First-principles data

r2SCAN gives the (010) surface of α-Cu3V2O8 (space group P-1) (ending in O (out of VO2) over VO (out of VO2) and CuO, from the bulk band edges) a CBM depth below vacuum of 7.0 eV. HSE06 predicts that the (101) surface of Bi2O2Te (space group I4/mmm) (top layer Bi, then O, from the bulk band edges) has a CBM depth below vacuum of 3.6 eV. HSE06 gives the (001) surface of K2BeF4 (space group Pnma) (ending in K over 2 F, from the bulk band edges) a CBM depth below vacuum of -1.1 eV. r2SCAN gives the (100) surface of Mg2Te3O8 (space group C2/c) (top layer a half-occupied layer of O, then a half-occupied layer of Te, a half-occupied layer of O and O, from the bulk band edges) a CBM depth below vacuum of 2.2 eV. r2SCAN+rVV10 predicts that the (101) surface of PdH2S4O14 (space group P21/c) (top layer O (out of SO3), then H, SO (out of SO3), a half-occupied layer of O, a half-occupied layer of O, O, a half-occupied layer of O, 2 O (out of SO3), S, H, Pd, S, SO2 (out of SO3) and 2 O, from the bulk band edges) has a CBM depth below vacuum of 5.6 eV. r2SCAN predicts that the (20-1) surface of Bi2CaO4 (space group C2/m) (top layer BiO, then O, from the bulk band edges) has a CBM depth below vacuum of 3.2 eV. HSE06 predicts that the (0001) surface of In2VTe4 (space group P-3m1) (ending in Te over In, from the bulk band edges) has a CBM depth below vacuum of 3.9 eV. r2SCAN gives the (100) surface of ErPtSb (space group F-43m) (ending in ErSb over Pt, from the bulk band edges) (remark: 4f levels left out) a CBM depth below vacuum of 3.1 eV. r2SCAN predicts that the (10-10) surface of SbB2O4F (space group P32) (top layer O, then SbF, from the bulk band edges) has a CBM depth below vacuum of 2.6 eV. HSE06 predicts that the (311) surface of CaGeP2O8 (space group C2/c) (top layer O, then a half-occupied layer of O and O, from the bulk band edges) has a CBM depth below vacuum of 3.1 eV. r2SCAN gives the (010) surface of Ba8Al10O41B12 (space group P-1) (top layer a half-occupied layer of Ba2O2, then a half-occupied layer of Ba2O2 and B, from the bulk band edges) a CBM depth below vacuum of -0.3 eV. HSE06 predicts that the (11-1) surface of Al2Cu2TeS3 (space group C2) (top layer CuAlTeS, then Cu, from the bulk band edges) has a CBM depth below vacuum of 3.8 eV.